V2RuFe [P4/mmm] was studied in RPBE, where its density of states within about 0.2 eV of the Fermi energy equals 1.159 states/eV per atom, its average electron speed at the Fermi level equals 2.305 10⁵ m/s, its electron spin polarization in an energy window around EF equals 40.71 % and its largest single-site spin moment (m_max) equals 1.439 μ_B.

Within GGA-PBE, NbTa₂O₆ [P-3m1, #164] (-1.2% biaxial strain in the (0001) plane) is found to have a density of states within about 0.2 eV of the Fermi energy of 0.710 states/eV per atom and a mean in-plane normal stress in the tension-positive convention of -3.544 GPa.

Within AM05, CoPd₂NiGe₄ [Pm, #6] (+1.5% uniaxial strain along [001], other dimensions held) is found to have a density of states within about 0.2 eV of the Fermi energy of 0.318 states/eV per atom.

Within LDA+SOC, PdPtNi₂Si₄ [Pm, #6] (+1.5% uniaxial strain along [010]) is found to have a density of states within about 0.2 eV of the Fermi energy of 0.262 states/eV per atom.

Within GGA-PBE, PtPdSi₂ [Pmn2₁, #31] (+1.2% uniaxial strain along [100]) is found to have a density of states within about 0.2 eV of the Fermi energy of 0.241 states/eV per atom, a strain energy per atom of 0.868 meV per atom and a uniaxial stress (tension positive) of 1.359 GPa.

Within GGA-PBEsol, ThSbTe [P4/nmm, #129] (+1.5% biaxial strain in the (001) plane, other dimensions held) is found to have a density of states within about 0.2 eV of the Fermi energy of 0.478 states/eV per atom, a strain energy per atom of 7.349 meV per atom and a mean in-plane normal stress in the tension-positive convention of 2.581 GPa.

Within LAK, Ti₂HfMoSi₄ [Pmm2, #25] (at 6 GPa) (remark: doubtful) is found to have a density of states within about 0.2 eV of the Fermi energy of 0.494 states/eV per atom.

C15 RbBi₂ was studied in revPBE+D3(BJ) (remark: doubtful), where its density of states within about 0.2 eV of the Fermi energy equals 0.672 states/eV per atom.

Within LAK, HfTiSi2 [P21/m] (-2.4% uniaxial strain along [100]) is found to have a density of states within about 0.2 eV of the Fermi energy of 0.232 states/eV per atom.

Within WC, Ti₂TaWRu₄ [P4/mmm, #123] is found to have a density of states within about 0.2 eV of the Fermi energy of 1.230 states/eV per atom.

LaRu₂Ge₂ [I4/mmm, #139] (+2% biaxial strain in the (110) plane, other dimensions held) was studied in GGA-PBE, where its density of states within about 0.2 eV of the Fermi energy equals 0.469 states/eV per atom, its strain energy per atom equals 12.03 meV per atom and its mean in-plane normal stress in the tension-positive convention equals 4.717 GPa.

Ti3Ta2Co4Cu [P4mm] was studied in r²SCAN, where its density of states within about 0.2 eV of the Fermi energy equals 0.641 states/eV per atom, its electron spin polarization in an energy window around EF equals 35.76 % and its largest single-site spin moment (m_max) equals 1.579 μ_B.

PbGe [F-43m, #216] was studied in AM05, where its density of states within about 0.2 eV of the Fermi energy equals 0.167 states/eV per atom and its average electron speed at the Fermi level equals 7.990 10⁵ m/s.

Within r²SCAN, Sn₃C₅ [P-43m, #215] (remark: doubtful) is found to have a density of states within about 0.2 eV of the Fermi energy of 0.109 states/eV per atom.

Within GGA-PBE, Lu₃ScS₄ [Pm-3m, #221] (remark: doubtful) is found to have a density of states within about 0.2 eV of the Fermi energy of 0.433 states/eV per atom.

Within GGA-PBE, B2 IrAl (at 7.5 GPa) is found to have a density of states within about 0.2 eV of the Fermi energy of 0.261 states/eV per atom and an average electron speed at the Fermi level of 4.617 10⁵ m/s.